DFT-r2SCAN gives DyCuSn in P63mc a Dy 5d orbital occupancy per atom of 2.3, an occupied Dy 5d band center relative to the Fermi level of -2.68 eV, a Cu 3d orbital occupancy per atom of 9.7, an occupied Cu 3d band center relative to the Fermi level of -3.45 eV, a Sn 5s orbital occupancy per atom of 1.3 and an occupied Sn 5s band center relative to the Fermi level of -8.03 eV.

DFT-r2SCAN gives tetragonal La2Ni4SnAs3 in P-4m2, #115 a La 5d orbital occupancy per atom of 2.3, an occupied La 5d band center relative to the Fermi level of -2.92 eV, a La 4f orbital occupancy per atom of 0.2, an occupied La 4f band center relative to the Fermi level of -1.86 eV, a Ni 3d orbital occupancy per atom of 8.9 and an occupied Ni 3d band center relative to the Fermi level of -1.90 eV.

DFT-r2SCAN predicts that FeCo3 in P-1 has a Fe 3d orbital occupancy per atom of 6.7, an occupied Fe 3d band center relative to the Fermi level of -3.25 eV, a Co 3d orbital occupancy per atom of 7.7 and an occupied Co 3d band center relative to the Fermi level of -3.19 eV.

DFT-r2SCAN gives triclinic Sc11Nb3O24 in P1, #1 a Sc 3d orbital occupancy per atom of 1.2, a barycentre of the filled part of the Sc 3d band referenced to the valence band edge Ev of -2.44 eV, a Nb 4d orbital occupancy per atom of 2.5, a barycentre of the filled part of the Nb 4d band referenced to the valence band edge Ev of -3.74 eV, an O 2p orbital occupancy per atom of 4.9 and a barycentre of the filled part of the O 2p band referenced to the valence band edge Ev of -2.02 eV.

DFT-r2SCAN gives tetragonal Mg4NiPt3 in I4/mmm, #139 a Ni 3d orbital occupancy per atom of 9.1, an occupied Ni 3d band center relative to the Fermi level of -1.44 eV, a Pt 5d orbital occupancy per atom of 9.4 and an occupied Pt 5d band center relative to the Fermi level of -3.45 eV.

r²SCAN+rVV10 predicts that triclinic KPdHCl6 in P-1, #2 has a Cl 3p orbital occupancy per atom of 5.3 and a barycentre of the filled part of the Cl 3p band referenced to the valence band edge Ev of -1.93 eV.

DFT-r2SCAN predicts that monoclinic Cs2Na3InO4 in P21/c, #14 has an O 2p orbital occupancy per atom of 5.2 and a barycentre of the filled part of the O 2p band referenced to the valence band edge Ev of -0.73 eV.

r²SCAN+rVV10 gives monoclinic Cs2Y2US6 in C2/m, #12 a Cs 5p orbital occupancy per atom of 6.0, a barycentre of the filled part of the Cs 5p band referenced to the valence band edge Ev of -8.93 eV, an Y 4d orbital occupancy per atom of 1.7, a U 6d orbital occupancy per atom of 2.3, a U 5f orbital occupancy per atom of 2.8 and a barycentre of the filled part of the U 5f band referenced to the valence band edge Ev of -0.70 eV.

DFT-r2SCAN gives orthorhombic Gd4Ni13C4 in Cmmm, #65 a C 2p orbital occupancy per atom of 3.4 and an occupied C 2p band center relative to the Fermi level of -5.49 eV.

DFT-r2SCAN predicts that cubic CrRhZnGa in F-43m, #216 has a Cr 3d orbital occupancy per atom of 5.2, an occupied Cr 3d band center relative to the Fermi level of -1.97 eV, a Rh 4d orbital occupancy per atom of 8.5, an occupied Rh 4d band center relative to the Fermi level of -2.63 eV, a Zn 3d orbital occupancy per atom of 9.9 and an occupied Zn 3d band center relative to the Fermi level of -7.38 eV.

r²SCAN+U predicts that AcMo(BO3)2 in R-3 has a B 2p orbital occupancy per atom of 1.0, a barycentre of the filled part of the B 2p band referenced to the valence band edge Ev of -5.75 eV, an O 2p orbital occupancy per atom of 4.9 and a barycentre of the filled part of the O 2p band referenced to the valence band edge Ev of -4.10 eV.

DFT-r2SCAN predicts that orthorhombic Ti4PdN2 in Cmcm, #63 has a Ti 3d orbital occupancy per atom of 2.7, an occupied Ti 3d band center relative to the Fermi level of -2.40 eV, a Pd 4d orbital occupancy per atom of 9.1, an occupied Pd 4d band center relative to the Fermi level of -4.10 eV, a N 2p orbital occupancy per atom of 4.2 and an occupied N 2p band center relative to the Fermi level of -5.18 eV.

DFT-r2SCAN predicts that Mg8GaSn2 in C2/m has a Ga 4s orbital occupancy per atom of 1.6, an occupied Ga 4s band center relative to the Fermi level of -6.76 eV, a Ga 4p orbital occupancy per atom of 3.9, an occupied Ga 4p band center relative to the Fermi level of -2.77 eV, a Sn 5s orbital occupancy per atom of 1.8 and an occupied Sn 5s band center relative to the Fermi level of -8.00 eV.

r²SCAN+U predicts that trigonal KLaPuBr6 in P-31c, #163 has a Pu 5f orbital occupancy per atom of 5.9, a barycentre of the filled part of the Pu 5f band referenced to the valence band edge Ev of -0.34 eV, a Br 4p orbital occupancy per atom of 5.4 and a barycentre of the filled part of the Br 4p band referenced to the valence band edge Ev of -4.80 eV.

DFT-r2SCAN predicts that hexagonal Zn2Sn3O8 in P63mc, #186 has an O 2p orbital occupancy per atom of 5.1 and a barycentre of the filled part of the O 2p band referenced to the valence band edge Ev of -2.45 eV.

r²SCAN+U gives monoclinic brownmillerite Ca2Co2O5 in P2/c, #13 a Co 3d orbital occupancy per atom of 6.8, a barycentre of the filled part of the Co 3d band referenced to the valence band edge Ev of -5.00 eV, an O 2p orbital occupancy per atom of 5.2 and a barycentre of the filled part of the O 2p band referenced to the valence band edge Ev of -3.01 eV.

r²SCAN+rVV10 gives C20H15BrN2OS in P-1 a C 2p orbital occupancy per atom of 2.8, a barycentre of the filled part of the C 2p band referenced to the valence band edge Ev of -4.97 eV, a H 1s orbital occupancy per atom of 0.7, a barycentre of the filled part of the H 1s band referenced to the valence band edge Ev of -6.04 eV, an O 2p orbital occupancy per atom of 4.6 and a barycentre of the filled part of the O 2p band referenced to the valence band edge Ev of -3.57 eV.

r²SCAN+rVV10 gives hexagonal KAs4O6Br in P6/mmm, #191 an O 2p orbital occupancy per atom of 4.8, a barycentre of the filled part of the O 2p band referenced to the valence band edge Ev of -3.90 eV, a Br 4p orbital occupancy per atom of 5.6 and a barycentre of the filled part of the Br 4p band referenced to the valence band edge Ev of -1.27 eV.

DFT-r2SCAN predicts that orthorhombic BaGeOF4 in Pbcm, #57 has an O 2p orbital occupancy per atom of 5.1, a barycentre of the filled part of the O 2p band referenced to the valence band edge Ev of -1.92 eV, a F 2p orbital occupancy per atom of 5.7 and a barycentre of the filled part of the F 2p band referenced to the valence band edge Ev of -3.26 eV.

DFT-r2SCAN gives monoclinic Ba2Y3Sn4 in P21/c, #14 a Sn 5p orbital occupancy per atom of 3.5 and an occupied Sn 5p band center relative to the Fermi level of -1.88 eV.

DFT-r2SCAN predicts that monoclinic Sr4In5Ge2 in P2/m, #10 has an In 5s orbital occupancy per atom of 1.3, an occupied In 5s band center relative to the Fermi level of -5.40 eV, an In 5p orbital occupancy per atom of 2.5, an occupied In 5p band center relative to the Fermi level of -2.03 eV, a Ge 4s orbital occupancy per atom of 1.4 and an occupied Ge 4s band center relative to the Fermi level of -8.63 eV.

DFT-r2SCAN predicts that Y2CSb in P63/mmc has an Y 4d orbital occupancy per atom of 1.9, a C 2p orbital occupancy per atom of 3.4, an occupied C 2p band center relative to the Fermi level of -1.66 eV, a Sb 5s orbital occupancy per atom of 1.6, an occupied Sb 5s band center relative to the Fermi level of -9.24 eV and a Sb 5p orbital occupancy per atom of 3.6.

DFT-r2SCAN predicts that CrNi2Ir2 in Immm has a Cr 3d orbital occupancy per atom of 5.0, an occupied Cr 3d band center relative to the Fermi level of -2.33 eV, a Ni 3d orbital occupancy per atom of 8.8, an occupied Ni 3d band center relative to the Fermi level of -1.92 eV, an Ir 5d orbital occupancy per atom of 7.9 and an occupied Ir 5d band center relative to the Fermi level of -3.56 eV.

r²SCAN+rVV10 predicts that CsLaZn2Br8 in R-3 has a Cs 5p orbital occupancy per atom of 6.0, a barycentre of the filled part of the Cs 5p band referenced to the valence band edge Ev of -6.70 eV, a La 5d orbital occupancy per atom of 1.5, a La 4f orbital occupancy per atom of 0.2, a barycentre of the filled part of the La 4f band referenced to the valence band edge Ev of -1.47 eV and a Zn 3d orbital occupancy per atom of 10.

r²SCAN+rVV10 predicts that trigonal TlAgSnBr6 in P-31c, #163 has a Tl 6s orbital occupancy per atom of 2.0, a barycentre of the filled part of the Tl 6s band referenced to the valence band edge Ev of -3.87 eV, a Tl 6p orbital occupancy per atom of 0.8, an Ag 4d orbital occupancy per atom of 9.9, a barycentre of the filled part of the Ag 4d band referenced to the valence band edge Ev of -2.14 eV and a Sn 5s orbital occupancy per atom of 1.2.

r²SCAN+rVV10 gives orthorhombic RbLuCuSe3 in Cmcm, #63 a Rb 4p orbital occupancy per atom of 6.0, an occupied Rb 4p band center relative to the Fermi level of -10.46 eV, a Lu 5d orbital occupancy per atom of 2.1, a Lu 4f orbital occupancy per atom of 14, an occupied Lu 4f band center relative to the Fermi level of -4.11 eV and a Cu 3d orbital occupancy per atom of 9.6.

r²SCAN+rVV10 predicts that C22H22O4 in P-1 has a C 2p orbital occupancy per atom of 2.8, a barycentre of the filled part of the C 2p band referenced to the valence band edge Ev of -4.62 eV, a H 1s orbital occupancy per atom of 0.7, a barycentre of the filled part of the H 1s band referenced to the valence band edge Ev of -5.32 eV, an O 2p orbital occupancy per atom of 4.4 and a barycentre of the filled part of the O 2p band referenced to the valence band edge Ev of -3.97 eV.

DFT-r2SCAN predicts that hexagonal Ca6GaSn2 in P-62m, #189 has a Ga 4s orbital occupancy per atom of 1.6, an occupied Ga 4s band center relative to the Fermi level of -5.82 eV, a Ga 4p orbital occupancy per atom of 3.8, an occupied Ga 4p band center relative to the Fermi level of -1.00 eV, a Sn 5s orbital occupancy per atom of 1.7 and an occupied Sn 5s band center relative to the Fermi level of -6.89 eV.

r²SCAN+rVV10 predicts that rhombohedral Rb4PaNp3S8 in R-3m, #166 has a Rb 4p orbital occupancy per atom of 6.0, an occupied Rb 4p band center relative to the Fermi level of -12.61 eV, a Pa 6d orbital occupancy per atom of 2.4, a Pa 5f orbital occupancy per atom of 1.8, an occupied Pa 5f band center relative to the Fermi level of -1.37 eV and a Np 6d orbital occupancy per atom of 2.0.

r²SCAN+rVV10 predicts that Ba4PdP2 in I-42d has a Ba 5p orbital occupancy per atom of 6.0, a barycentre of the filled part of the Ba 5p band referenced to the valence band edge Ev of -13.16 eV, a Pd 4d orbital occupancy per atom of 9.7, a barycentre of the filled part of the Pd 4d band referenced to the valence band edge Ev of -1.90 eV, a P 3p orbital occupancy per atom of 4.9 and a barycentre of the filled part of the P 3p band referenced to the valence band edge Ev of -0.93 eV.

DFT-r2SCAN predicts that tetragonal Pd12Ag3Sb in P4/mmm, #123 has a Sb 5p orbital occupancy per atom of 3.0 and an occupied Sb 5p band center relative to the Fermi level of -4.93 eV.

r²SCAN+rVV10 gives orthorhombic EuIBr in Pnma, #62 a Eu 5d orbital occupancy per atom of 1.2, a Eu 4f orbital occupancy per atom of 7.0, a barycentre of the filled part of the Eu 4f band referenced to the valence band edge Ev of -0.08 eV, an I 5p orbital occupancy per atom of 5.3, a barycentre of the filled part of the I 5p band referenced to the valence band edge Ev of -3.75 eV and a Br 4p orbital occupancy per atom of 5.4.